First-principles data

orthorhombic strontium zirconium titanium oxide (Sr2ZrTiO6) (Pmm2), at 6 GPa
functional: PBEsol
mean electron mass: 1.39 electron masses